Simulation summary

Formula	System	Functional	Remark	C_Q(⁶⁷Zn) [MHz]
low-density amorphous InGaZnO₄ (5.24 g/cm³)	Zn atom (bonded to 4 O; 3.10 Å from the defect) at interstitial H (charge +1; as a hydroxyl; nearest metals Ga at 2.5 Å, Zn at 2.7 Å, In at 2.9 Å, Ga at 3.0 Å and In at 3.0 Å)	HSE06 on r2SCAN geometries	such values missed their lab check; a learned potential made the glass	26.7